Calculated properties

formula & method & remark & result \\
\hline
the gas-phase reaction Al(CH3)I2 → AlI2 + CH3 & r²SCAN-D4//PBE0-D3(BJ) & not checked against measurements & ΔrH(298 K) 305.1 kJ/mol \\
gas-phase oxidative addition MoCp(CO)(NO) + NH3 → MoH(NH2)Cp(CO)(NO) & PW6B95-D3(BJ)//ωB97X-D3(BJ) (ωB97X-V for some structures) & the same calculation in ωB97M-V missed its lab check on transition metals' reaction enthalpies & ΔrH(298 K) -40.6 kJ/mol \\
gas-phase silylation Si(CH3)3(N(CH3)2) + Si2H6 → CH3N(CH3)Si(CH3)2SiH3 + SiH3CH3 & r²SCAN-D4//ωB97X-D3(BJ) & not checked against measurements & ΔrH(298 K) 9.6 kJ/mol \\
the gas-phase reaction RuF4 → RuF3 + F & PBE0-D3(BJ) & not checked against measurements & ΔrH(298 K) 341.7 kJ/mol; ΔS at 298 K and 1 bar 141 J/(mol K) \\